First-principles data

- SiO₂ on the basal planes of 4H-SiC, C atom (bonded to 1 H at 1.09 Å, 1 C at 1.70 Å and 2 Si at 1.86 to 1.87 Å; 3.8 Å from the defect's centre; 0.1 Å into the amorphous SiO2 from the interface at the Si face (0001) of 4H-SiC) at an O vacancy (charge +2; 2.7 Å into the amorphous SiO2 from the interface at the Si face (0001) of 4H-SiC) in a stack: r2SCAN ΔSCF on HSE06 geometries (remark: atoms' shifts narrowly missed their lab check; one small model of the interface; a final state kept from drawing electrons into an empty level; includes this model's interface dipole; not converged with the cell's size) ΔE_B(C 1s) relative to the mean E_B inside the 4H-SiC without the defect 2.81 eV
- rhombohedral AlLaO₃ [R-3c], La monovacancy complexed with N at the O position, in its lowest form at each charge: DD-r2SCAN (remark: rough, as the host's stress is far from linear; not checked against measurements) lowest eigenvalue of the elastic dipole tensor in charge state +2, with the Fermi level at the VBM (positive for lattice expansion) 3.5 eV, intermediate principal value of the elastic dipole tensor (positive = expansive) for charge state +2, Fermi level at the VBM 6.7 eV, highest principal component of the elastic dipole tensor, P_max (charge state +2, Fermi level at the valence band maximum, positive for expansion of the host) 15.6 eV
- gaseous Ru(C6H6)2, name: bis(benzene)ruthenium: G0W0@ωB97X-D3(BJ)//ωB97X-D3(BJ) (remark: not checked against measurements) binding energy of occupied level 1, counted from the highest, with levels of like energy grouped 6.4 eV, binding energy of occupied level 2, counted from the highest, with levels of like energy grouped 7.2 eV, binding energy of occupied level 3, counted from the highest, with levels of like energy grouped 7.7 eV, binding energy of occupied level 4, counted from the highest, with levels of like energy grouped 9.1 eV, binding energy of occupied level 5, counted from the highest, with levels of like energy grouped 10.8 eV, binding energy of occupied level 6, counted from the highest, with levels of like energy grouped 11.0 eV
- wurtzite GaN, Li at the Ga position complexed with Ge at the Ga position, charge 0, spin 1/2, about Cs symmetry: PBEsol on HSE06 geometries net unpaired spin on all gallium atoms combined 0.00 electrons, net unpaired spin on all germanium atoms combined 0.00 electrons, net unpaired spin on all lithium atoms combined 0.02 electrons, net unpaired spin on all nitrogen atoms combined 0.98 electrons